Simulation summary

Calculations on iodyl fluoride (IO$_{2}$F) (Cc) (+1% biaxial strain in the (010) plane) with HSE06+D3(BJ) (remark: doubtful: it relaxed to a cell whose proportions differ from the given one's by over 8%) yield an atomic volume of 15.8 Å3/atom.

With r²SCAN+SOC, we obtain for ordered PbSe$_{0.75}$Te$_{0.25}$ (Cmmm) an atomic volume of 30.6 Å3/atom.

With PBEsol, we obtain for AgCuIn2Te4 (I-42m) (+1% equibiaxial strain in (001)) an atomic volume of 31.4 Å3/atom.

Calculations on AlZnPS (R3m) (-1% biaxial strain in the (10-10) plane) with PBEsol yield an atomic volume of 19.5 Å3/atom.

Calculations on TaAlCaSrO$_{6}$ (F$\bar{4}$3m) with LDA yield an atomic volume of 11.2 Å3/atom.

Calculations on FeSc (Pm$\bar{3}$m) with HISS yield an atomic volume of 18.1 Å3/atom.

With HSE06, we obtain for AlNi$_{4}$Co$_{2}$Ge$_{5}$ (I4/mmm) an atomic volume of 12.2 Å3/atom.

Calculations on Y2SbTe (C2/m) with HSE06 yield an atomic volume of 29.2 Å3/atom.